[HSE06 on r2SCAN geometries] a-InGaZnO4 obtained at a quenching rate of 270 K ps⁻¹, O atom (bonded to 1 In, 1 Ga and 1 Zn; 3.78 Å from the defect) at an O vacancy (charge +2; the missing O was bonded to 1 In and 2 Ga; nearest metals Ga at 2.0 Å, In at 2.1 Å, In at 2.8 Å, Ga at 3.0 Å and Ga at 3.1 Å) (remark: such values missed their lab check; a learned potential made the glass): electric quadrupole coupling constant C_Q of the O-17 nucleus = 6.09 MHz